Computed values

amorphous SiO2 with 4.1 Si-CH3 per nm², surface Si atom (bonded to 4 O; 2.2 Å below the adsorbate-free surface's top heavy atom) beside reacted acetylacetone (enol) (turned into C6H11O2 (with CH3 from the slab, on Si)), coverage 0.69 per nm² | r²SCAN ΔSCF on r²SCAN+rVV10 geometries (remark: its lab check passed, but had no case like this; one small patch, and a learned potential made the glass; other products may be lower) | Si 2p3/2 BE (vs. E_vac of the adsorbate-free surface, one-point calibration to experiment) 107.93 eV | Si 2p3/2 core-level shift with respect to the substrate line -0.16 eV | Si 2p3/2 initial-state shift vs. the substrate line -0.25 eV | ΔBE_final(Si 2p3/2) vs. substrate peak 0.09 eV
amorphous InGaZnO4, O atom (bonded to 1 Ga and 2 Zn; to 1 Ga and 3 Zn without the defect; 2.64 Å from the defect) at an O vacancy holding one H (charge +1; as H on metal; the missing O was bonded to 1 In, 1 Ga and 1 Zn; nearest metals Ga at 1.8 Å, Zn at 2.1 Å, In at 2.4 Å, Zn at 3.0 Å and Ga at 3.5 Å) | r2SCAN meta-GGA (remark: such values missed their lab check; a learned potential made the glass; includes a lasting rearrangement of the glass) | ¹⁷O quadrupole coupling constant (C_Q) 3.79 MHz | asymmetry ηQ of the quadrupole coupling tensor 0.46
CNC(CH₃)NC* → CNC(CH₂)NC* + H* on Ru(0001) | harmonic transition-state theory on RPBE//rev-vdW-DF2 | log10 kf(200 °C) in s⁻¹ -2.4 | log10 kf(300 °C) in s⁻¹ 0.1 | log10 kf(400 °C) in s⁻¹ 1.8 | log10 of the reverse rate constant in s⁻¹ at 300 °C, per site at unit coverages 6.9
m-HfO₂, Be_Hf defect, net magnetization 0 μB (q = 0), 1 μB (q = -1), metastable geometry for q = 0 | r2SCAN meta-GGA (remark: it has rearranged away from the named sites; the same atoms are lower as another defect; one charge is never the lowest (negative U); from an extrapolated curve; such values missed their lab check) | relaxation energy in charge state 0, from the equilibrium geometry of charge state -1 0.89 eV | relaxation energy in charge state -1, from the equilibrium geometry of charge state 0 4.05 eV
uncovered (110) face of molybdenum, C atom (in C6H18HfN3; bonded to 3 H and N; C-N 1.47 Å; one of 5 alike) of the adsorbed product of the step Hf(NMe2)4 → Hf(NMe2)3* + NMe2*, adsorbate coverage of 0.89 per nm² | PBEsol ΔSCF on r²SCAN+rVV10 geometries (remark: its lab check passed, but had no case like this; the product may have lower forms) | C 1s binding energy (referenced to the Fermi level, calibrated to one measured line) 285.52 eV